r2SCAN with half a core hole run on a-Ga₂O₃, O atom (neighbours Ga at 1.82 Å (which has 4 O), Ga at 1.84 Å (5 O), Ga at 2.34 Å (4 O); 2.8 Å from the defect) at an O vacancy (charge 0; the missing O was bonded to 3 Ga; nearest metals Ga at 1.7 Å, Ga at 1.7 Å, Ga at 2.1 Å, Ga at 3.1 Å and Ga at 3.2 Å), spectral broadening 1 eV, measured ZnO peak used as the energy calibration standard (remark: not checked against measurements; a learned potential made the glass) finished: O K-edge σ_abs at peak 1 of 3 = 1.08 Mb, O K-edge absorption cross section at the 2nd of 3 peaks = 1.21 Mb, O K-edge XANES peak cross-section (peak 3 of 3) = 0.90 Mb
RPBE on r2SCAN geometries run on Ni₂Si (dinickel silicide) (Pnma), beryllium on the silicon site (Be_Si) (remark: not checked against measurements) finished: defect formation energy of dissolved Be, chemical potentials fixed by bulk Be and bulk Si = 0.32 eV
TASK run on interstitial-type O defect near the boundary of non-crystalline ZrO₂ on non-crystalline Al₂O₃, host: amorphous Al₂O₃, depth from interface 1: 1.5 Å, coordination at charge +2: 1 Al + 3 Zr, at charge -2: 3 Al + 1 Zr (remark: one site in one model; one charge is only metastable; the glass itself may hold the carrier; the defect moves or rebonds away from this site; its depth differs with its charge; the same calculation in HSE06 missed its lab check) finished: (+1/0) charge transition level above the a-ZrO₂ VBM = -0.53 eV
optB88-vdW//rev-vdW-DF2 run on CF2O adsorbed on Rh(100) (remark: the same calculation in rev-vdW-DF2 missed its lab check on binding energies; some starts fell apart, so it may be short-lived) finished: harmonic Gibbs free energy of adsorption at 10 Pa and 200 °C = 0.47 eV, harmonic Gibbs free energy of adsorption at 10 Pa and 300 °C = 0.74 eV, harmonic Gibbs free energy of adsorption at 10 Pa and 400 °C = 1.00 eV
PBEsol on HSE06 geometries run on ferroelectric orthorhombic hafnium oxide, titanium on the hafnium site (Ti_Hf), charge -2, spin 1, about C1 symmetry, nucleus: Hf with 7 O at 2.06 to 2.22 Å, 3.45 Å from the atom with the most spin (remark: hardly checked against measurements for such a metal; the electron may be partly the host's own; the isotropic part lacks core polarization) finished: ¹⁷⁷Hf isotropic hyperfine parameter a_iso = 5.60 MHz, ¹⁷⁷Hf anisotropic hyperfine parameter b (A∥ = a + 2b) = -0.28 MHz
r2SCAN ΔSCF on r2SCAN+rVV10 geometries run on Ir(111), with a quarter layer of O in fcc hollows (2×2), Cl atom (bonded to Mo; Cl-Mo 2.26 Å; one of 2 alike) of intact adsorbed MoCl5, coverage 0.98 per nm² (remark: its lab check passed, but had no case like this; may be in another magnetic state; at best metastable, as a reacted form is lower; a bond of the surface opens) finished: binding energy of the Cl 2p3/2 photoemission line (zero at the Fermi level, calibrated using one measured line) = 197.22 eV
optB88-vdW//rev-vdW-DF2 run on Cl elimination, SiCl₃OCH(CH₂N(CH₃)₂)(CH₃)* → SiCl₂OCH(CH₂N(CH₃)₂)(CH₃)* + Cl*, on Ni/Si-terminated NiSi(010) (b < a < c axis convention) (remark: the same calculation in rev-vdW-DF2 missed its lab check; the surface itself rearranges; it probably has a faster way to split; DFT didn't follow the whole path) finished: forward activation barrier from the adsorbed reactant = 0.73 eV, transition-state energy referenced to the vapour-phase reactant = -0.73 eV
rev-vdW-DF2 run on bare (111)-oriented Cu₂O surface, ordered monolayer of the carboxylic acid C12H25NO2 (R-COOH → RCOO* + H*, R = 11-aminoundecyl, H* on a surface anion), grafting density 4.84 molecules/nm², 3 per simulation cell (remark: a non-stoichiometric surface may be more stable; not every molecule is bonded to the surface; protons moved, so the layer isn't quite the equation's product; includes a rearrangement of the surface) finished: no. of gauche bonds in tails = 0 per cell, mean count of surface attachment bonds = 0.67 per molecule, mean molecule–substrate oxygen–copper bond distance = 1.88 Å
ωB97X-D3(BJ) run on TS of the ligand exchange SiBr₄(g) + Al(C₂H₅)₃(g) → SiBr₃CH₂CH₃(g) + Al(C₂H₅)₂Br(g), singlet-state reaction finished: breaking Si–Br bond length = 2.31 Å, bond order (Mayer) of the Si–Br bond undergoing cleavage = 0.92, breaking Al–C bond length = 2.05 Å, bond order (Mayer) of the Al–C bond undergoing cleavage = 0.68, incipient Si–C bond distance = 2.45 Å, Mayer bond order of the forming Si-C bond = 0.42
r2SCAN-D4/SMD//B3LYP-D4 run on the aqueous cleavage of the Si-O bond of Si(OH)3-OB(OH)3⁻ (a cluster model of borosilicate glass) by H3PO4 with H3O⁺, 3 further explicit waters, etchant at 1 mol/L, its parts already together, associative path (remark: this method missed its lab check) finished: Gibbs free energy of the reactant complex relative to the separated reactants at 25 °C = -47.2 kJ/mol, activation free energy from the separated reactants to the first transition state (Si–O bond formation) at 25 °C = 11.4 kJ/mol, free energy of intermediate 1 (adduct) at 25 °C with respect to the separated reactants = 0.6 kJ/mol, free energy of the hydrogen-transfer transition state TS2 with respect to the isolated reactants at 25 °C = 6.1 kJ/mol, ΔG(IM2) relative to isolated reactants (adduct, T = 25 °C) = 7.0 kJ/mol, Gibbs free energy of TS3 (Si-O bond cleavage) relative to the separated reactants at 25 °C = 9.6 kJ/mol
r2SCAN meta-GGA run on TaC (tantalum carbide) (Fm3̄m), Na impurity, Δμ_i ≤ 0 and vacancy E_f ≥ 0 as the only bounds on the rich limits, no limits from other compounds (remark: not checked against measurements) finished: equilibrium E_a for interstitial diffusion from the ground-state site, Ta-rich = 9.93 eV, equilibrium E_a for interstitial diffusion from the ground-state site, C-rich = 10.56 eV
r2SCAN meta-GGA run on RuAl (Pm-3m), free-standing 1.12 nm thick (111) film, 13 atomic layers, both faces Al-terminated, with 6.5 O atoms/nm² adsorbed in an ordered layer on the top face (remark: this method missed its lab check on elements' work functions) finished: average work function of the top and bottom surfaces = 5.16 eV
harmonic transition-state theory on r2SCAN+rVV10//rev-vdW-DF2 run on surface reaction Al(CH₃)₂ClI* → Al(CH₃)₂Cl* + I* on aluminum-terminated D023-ZrAl₃(110) (remark: the same calculation in rev-vdW-DF2 missed its lab check on barriers; the saddle is mainly another motion than the bond's breaking) finished: log10 of the rate constant of the forward reaction in s⁻¹ at 200 °C = 8.3, log10 of the rate constant of the forward reaction in s⁻¹ at 300 °C = 9.1, log10 of the rate constant of the forward reaction in s⁻¹ at 400 °C = 9.7, log10 of the reverse reaction rate per site in s⁻¹ at unit coverages and 300 °C = 3.7
DD-PBE0 on HSE06 geometries run on α-alumina (R3̄c), cobalt on the aluminum site (Co_Al), charge -2, spin 1, about C3 symmetry, nucleus: O with 3 Al at 1.77 to 1.87 Å and 1 Co at 2.04 Å, 2.04 Å from the atom with the most spin, mean of 3 alike finished: a_iso(¹⁷O) = -12.9 MHz, uniaxial hyperfine constant b of the oxygen-17 nucleus (A∥ = a + 2b) = -2.44 MHz, nuclear quadrupole coupling constant of ¹⁷O = 2.28 MHz, net spin within the atom's Voronoi cell = 0.013 electrons
binary-encounter-Bethe (BEB) theory on G0W0 levels//ωB97X-D3(BJ) run on gaseous SiHFBrI, name: bromofluoroiodosilane (remark: not checked against measurements) finished: k_ion (Maxwellian electrons, k_BT = 2 eV) = 3.9e-16 m³/s, k_ion (Maxwellian electrons, k_BT = 3 eV) = 3.3e-15 m³/s, k_ion (Maxwellian electrons, k_BT = 5 eV) = 2.1e-14 m³/s, k_ion (Maxwellian electrons, k_BT = 10 eV) = 1e-13 m³/s
r2SCAN+rVV10 run on a 3-atom Bi cluster on Si(111), with one CH3 on each top Si atom, lowest flat-lying form finished: d_min(Bi-Bi) in the cluster = 2.86 Å, minimum distance to surface H atoms = 3.31 Å, overall charge state of the cluster from Bader charge analysis = 0.05 e, m_s of the cluster (Hirshfeld, net) = 1.0 μ_B, cluster/support interaction energy with the isolated cluster kept at its adsorbed geometry (positive for attraction) = 0.42 eV